| Crystal | Space group | Method | Volume per atom [Å^3/atom] |
|---|---|---|---|
| GeSi₄C₅ | Cm | PET-OMat-S (machine-learned potential) | 11.4 |
| TiNb2C2 | Immm | PET-MAD-S 1.6 (machine-learned potential) | 12.8 |